Computed values

LAK on r2SCAN geometries gives an O vacancy with one H 3.0 Å away (charge 0; as H on metal; the missing O was bonded to 3 Ga; the metals nearest to the vacant site are Ga at 1.2 Å, Ga at 1.8 Å, Ga at 2.5 Å, Ga at 3.1 Å and Ga at 3.2 Å) in Ga₂O₃ with an amorphous structure (remark: not checked against measurements; a learned potential made the glass; this form is never the stable one in HSE06) a standard deviation σ of the entire In, Ga and H hyperfine pattern in ESR of 97.0 mT, a standard deviation σ of the entire In, Ga and H hyperfine pattern in ESR after removing the nucleus with the largest contribution of 14.5 mT and a participation ratio P of the spin distribution (~180-atom cell, whole cell = 1) of 0.034.